Compound, Space group, Case, Functional, Remark, Result
monoclinic Co2 N1 Zr8, C2/m, uniaxial strain ε = +1.2% along [010], r2SCAN, -, lattice parameter a 16.00 Å; b 3.333 Å; lattice parameter c 7.862 Å; ρ 6.854 g/cm³; average nearest-neighbour interatomic distance 2.449 Å; minimum distance from Zr to its nearest neighbors 2.250 Å
monoclinic Hf1 Pt2 Se6, C2/m, -, rev-vdW-DF2, -, V/N 22.6 Å³/atom
tetragonal As1 Sc1 Te1, P4/nmm, -, LDA, without LO-TO splitting, maximum zone-center phonon frequency (no LO-TO splitting) 239 1/cm
bixbyite Ni2O3, -, -, LAK, -, total magnetic moment per atom 0.40 μB per atom